Within r2SCAN, an O atom (bonded to 2 In and 1 Zn; 3.86 Å from the defect) at interstitial H (charge -1; as a hydroxyl; nearest metals In at 2.5 Å, In at 2.8 Å, In at 2.8 Å, In at 3.1 Å and In at 3.4 Å) in amorphous ternary oxide containing indium and zinc in a mole ratio of 2 to 1 (remark: such values missed their lab check; a learned potential made the glass; metals trap two of the electrons, and in HSE06 such forms are almost never as stable as charge +1; includes a lasting rearrangement of the glass) is found to have a ¹⁷O QCC (C_Q) of 5.07 MHz and a quadrupolar asymmetry of 0.46.
a free-standing TiO₂(101) thin film (rutile, P42/mnm, 6 cation layers) (2×1 slab, coverage of 1 NH₃ per 50 Å² on each face) was studied in one-shot HSE06 on r²SCAN+rVV10 orbitals and geometries (remark: not checked against measurements; sensitive to the arrangement of H; one-shot gaps come out too wide in this compound; the k-mesh can miss a band edge), where its electron affinity χ (two-surface average) equals 2.38 eV and its calculated band gap (counting any surface states) equals 4.02 eV.
gaseous TiMe2⁻ (doublet, anion of: dimethyltitanium) was studied in ωB97X-D3(BJ), where its Ti–C interatomic distance (central atom to ligand) equals 2.156 Å and its bond angle ∠(C–Ti–C) equals 128 °.
Within r²SCAN+rVV10, Ta(NMe2)5 adsorbed on bare TiN(100) (molecularly adsorbed at 0.86 per nm²) (remark: this method missed its lab check) is found to have an E_ads (negative for stable adsorption) of -1.99 eV.
diffusion of the Al self-interstitial along the Σ7 (321)[-111] symmetric tilt grain boundary in CsCl-type NiAl was studied in PBEsol (remark: not checked against measurements), where its ΔEm ([1̄11]) equals 1.02 eV.
Within r²SCAN-D4//ωB97X-D3(BJ), the gas-phase dissociation Ru(dmbd) → Ru + dmbd (dmbd: 2,3-dimethylbutadiene) (remark: not checked against measurements; an atom's spin-orbit lowering may be too small) is found to have a dissociation energy at 0 K of 2.54 eV.
an adlayer of atomic N on Si-terminated C54-TiSi2(111) (1.36 nm² cell) was studied in optB88-vdW//rev-vdW-DF2 (remark: not checked against measurements; the surface itself rearranges), where its ΔEf per adsorbate at 17.6 nm^-2 vs. N₂(g), mean equals -1.30 eV and its ΔEf per adsorbate at 20.6 nm^-2 vs. N₂(g), mean equals -1.29 eV.
Within r2SCAN, a random hcp Ti0.833Al0.167 alloy (remark: this method probably overstates the magnetism) is found to have a lattice parameter a of 2.902 Å, a lattice constant c of 4.647 Å, an average Al-Al bond length of 2.865 Å, a ⟨r_Al-Ti⟩, mean bond length of 2.872 Å and an average Ti-Ti bond length of 2.891 Å.
Within HSE06, vanadium on W's site in free-standing monolayer 2H-WSe2 (remark: such sites, shapes and spins missed their lab check) is found to have a total spin magnetisation (q = +1) of 2 μB, a V–Se bond length to the nearest neighbor (q = +1) of 2.48 Å, a V Bader charge, charge state +1 of 1.30 e, a total spin magnetisation (q = 0) of 1 μB, a V–Se bond length to the nearest neighbor (q = 0) of 2.45 Å and a V Bader charge, charge state 0 of 1.30 e.
Within optB88-vdW//rev-vdW-DF2, the reaction PH2* → PH* + H* on Si-terminated hexagonal MoSi2(10-11) (remark: the same calculation in rev-vdW-DF2 missed its lab check; the surface itself rearranges; the saddle is mainly another motion than the bond's breaking) is found to have a reaction barrier measured from the adsorbed reactant of 0.78 eV.
Within CCSD(T)//PBE0-D3(BJ), the gas-phase reaction AlF3(thf) → AlF3 + THF (thf: tetrahydrofuran) is found to have a bond dissociation enthalpy at 298 K of 160.9 kJ mol⁻¹.
Rhenium on the germanium site (Re_Ge) in zinc-blende GeSi (F4̄3m) (modeled as ordered, charge state q = -1) was studied in PBEsol, where its distance between Re and its 4 nearest Si neighbours equals 2.33 Å and its radial force constant kr between Re and each of its 4 nearest Si neighbours equals 12.6 eV/Å².
Zn(C₂H₅)₂ on the (111) surface of iridium was studied in optB88-vdW//rev-vdW-DF2 (remark: the same calculation in rev-vdW-DF2 missed its lab check; some starts fell apart, so it may be short-lived), where its adsorption energy (negative values indicate binding) equals -1.81 eV and its formation energy referenced to solid Zn and gas-phase CH₄ and H₂ equals 1.90 eV.
Within r²SCAN+rVV10, the reaction HfCp(NMe2)3 → C11H22HfN3* + H* (by C-H scission; HfCp(NMe2)3 = (cyclopentadienyl)tris(dimethylamido)hafnium) at a full inhibitor layer of ethanethiol (bound by EtSH → C2H5S* + ½ H2; 6.3 per nm²), less one molecule per cell, on clean (0001) surface of ruthenium (1.57 nm² periodic slab model) (remark: not checked against measurements; other bonds change too; the inhibitors move aside, over an unknown barrier) is found to have an energy change of reaction from isolated reactants to adsorbed products of 0.58 eV.
the gas-phase reaction LaBr3 → LaBr2 + Br was studied in a collision-limit estimate on r²SCAN-D4//PBE0-D3(BJ) (remark: not checked against measurements), where its log10(k∞,max/s⁻¹) at 200 °C equals -33.4, its log10(k∞,max/s⁻¹) at 300 °C equals -24.6 and its log10(k∞,max/s⁻¹) at 400 °C equals -18.5.
Within optB88-vdW//r²SCAN+rVV10, the reaction O-H* + HfCp(NMe2)3 → O-Hf(C5H5)(NMe2)2* + HNMe2 (HfCp(NMe2)3 = (cyclopentadienyl)tris(dimethylamido)hafnium) at a full inhibitor layer of ethanol (bound by EtOH + OH* → C2H5O* + H2O; 5.9 per nm²) on a-HfO₂ slab with 6.7 surface OH per nm² (1.19 nm² periodic slab model) (remark: not checked against measurements; a surface atom is drawn up, over an unknown barrier; one patch of a glass that a learned potential made) is found to have an energy change of reaction from isolated reactants to adsorbed products of 0.86 eV and a ΔE, separated reactants → separated products of 0.47 eV.
Within rev-vdW-DF2, an ordered monolayer of the carboxylic acid C19H38O2 (R-COOH → RCOO* + H*, R = octadecyl, H* on a surface anion) on bare monoclinic WO₃(001) substrate (1-molecule cell, 1.84 molecules/nm²) (remark: this kind of calculation missed its lab check; such tilts were far too large; protons moved, so the layer isn't quite the equation's product) is found to have an off-normal tilt of the molecular chains of 71 °.
Within r2SCAN, a free-standing 0.75 nm thick (110) film of CoSi2 (Fm-3m) (4 atomic layers, with 5 N atoms/nm² adsorbed in an ordered layer on the top face, 300 K, current along [1-10]) (remark: not checked against measurements) is found to have a Sharvin conductance per unit width of 4.96 G₀/nm, a G_ballistic/A of 0.512 ×10¹⁵ S/m², a ballistic conductance per area normalized to the bulk value of 0.641, a conductivity relative to bulk at the same constant relaxation time of 0.417 and a ballistic conductance ratio G/G_clean (same crystallographic direction) of 0.684.
Within PBE0-D3(BJ)//ωB97X-D3(BJ), electron-impact ion-pair formation from gas-phase ScI₂(OH) yielding ScI₂⁺ and OH⁻ (remark: not checked against measurements) is found to have a thermochemical threshold Eth(0 K) of 10.70 eV.
(cyclopentadienyl)tris(dimethylamido)hafnium adsorbed on a full inhibitor layer of butanoic acid (bound by nPrCOOH + OH* → C4H7O2* + H2O; 3.4 per nm²) on a-SiO₂ slab with 4.1 surface OH per nm² (1.45 nm² periodic slab model) was studied in transition-state theory on optB88-vdW//r²SCAN+rVV10 (remark: not checked against measurements; one patch of a glass that a learned potential made; the slab has a lower form; with estimated vibrations), where its Ea(molecular desorption, 250 °C) in the Arrhenius rate law equals 1.08 eV, its base-10 logarithm of the rate constant for desorption of the intact molecule in s⁻¹ at 150 °C equals 6.2, its base-10 logarithm of the rate constant for desorption of the intact molecule in s⁻¹ at 250 °C equals 8.7 and its base-10 logarithm of the rate constant for desorption of the intact molecule in s⁻¹ at 350 °C equals 10.3.
a single gas-phase pair of neutral He and Xe atoms (state: lowest found, energy reference: free atoms) was studied in scalar-relativistic ωB97M-V (remark: the same calculation in r2SCAN missed its lab check on noble gases' repulsion below 80 eV), where its energy relative to the separated atoms at R = 0.1 Å equals 7222.0 eV, its energy relative to the separated atoms at R = 0.125 Å equals 5004.8 eV, its energy relative to the separated atoms at R = 0.15 Å equals 3669.6 eV, its energy relative to the separated atoms at R = 0.2 Å equals 2196.9 eV, its energy relative to the separated atoms at R = 0.25 Å equals 1411.6 eV and its energy relative to the separated atoms at R = 0.3 Å equals 945.5 eV.
Within TASK, a regular Si-Si bond with added 2 H near the interface of nitrided SiO2 on Si(001) (z = 1.2 Å into Si, with z = 0 at interface 1) (remark: one site in one model; one charge is only metastable; the same calculation in HSE06 missed its lab check) is found to have a thermodynamic charge-state transition energy (+2/0) from the top of the silicon valence band of -0.58 eV and a thermodynamic charge-state transition energy (+1/0) from the top of the silicon valence band of -1.51 eV.
Within CCSD(T)//ωB97X-D3(BJ), the gas-phase dissociation acac → CH3CCHC(O)CH3 + O (parent molecule: the neutral radical of the acetylacetonato ligand) (remark: not checked against measurements) is found to have a dissociation energy at 0 K of 5.38 eV.
Within CCSD(T)//ωB97X-D3(BJ), the WCl₂ + F⁻ channel of DEA to gaseous WFCl₂ (remark: not checked against measurements; a ground state's spin is unsure) is found to have a thermochemical threshold Eth(0 K) of 2.34 eV.